Simulation summary

HISS run on m-hafnia, Co substituting for Hf, μ_tot(q = -1) = 4 μB, μ_tot(q = -2) = 3 μB (remark: such barriers missed their lab check, and real ones can be far lower) finished: Marcus capture barrier (electron capture at charge -1) = 2.20 eV